{"formula": "ferroelectric NbLiO3", "case": "potassium dopant on a lithium site (K_{Li})", "xc": "DD-RSH-CAM", "remark": "this charge state isn't settled", "distance from the K atom to its nearest neighbour, O (charge -1) [Å]": 2.33, "displacement of the K atom from the lattice site (charge -1) [Å]": 0.51}